DFT results

CdBr2, sheet, two layers, parallel, Br over Br
functional: LDA
CBM depth below vacuum: 4.2 eV

Bi2 Po2 S1, nanosheet
functional: HSE12
CBM depth below vacuum: 4.1 eV

Mg1 O6 Si2 Sn1, nanosheet, two layers, parallel, Sn over Mg
functional: MS1
remark: doubtful
CBM depth below vacuum: 0.7 eV

LuOBr (lutetium oxide bromide), nanosheet, two layers, parallel, Br over Br
functional: HISS+SOC
CBM depth below vacuum: 2.8 eV

Ca2 In2 S5, nanosheet
functional: r²SCAN+D3(BJ)
CBM depth below vacuum: 4.5 eV

Sc2Se3 (scandium sesquiselenide), nanosheet, two layers, turned 180°, Se over a deeper Se
functional: N12-SX
CBM depth below vacuum: 4.5 eV

GeP (germanium monophosphide), nanosheet
functional: r²SCAN+D3(BJ)
CBM depth below vacuum: 4.4 eV

At2 Sn1, nanosheet
functional: LDA+SOC
CBM depth below vacuum: 4.2 eV

CrSCl, sheet, two layers, turned 180°, Cl over Cr
functional: HSE06
remark: doubtful
CBM depth below vacuum: 5.5 eV

ZrSeHI, sheet, two layers, turned 180°, Se over H
functional: HSEsol
remark: doubtful
CBM depth below vacuum: 2.4 eV

Se1 Te2, nanosheet, two layers, parallel, Te over Te
functional: HSE12s
remark: doubtful: a label or description may not fit the structure that was computed
CBM depth below vacuum: 5.3 eV

NiO2, sheet, two layers, turned 180°, O over Ni
functional: rVV10
CBM depth below vacuum: 7.2 eV